Computed values

At the r2SCAN with HSE06 band edges level, a barium interstitial in barium aluminum fluoride Ba3AlF9 in Pnma, orthorhombic shows a number of unpaired electrons (q = 0) of 0.00.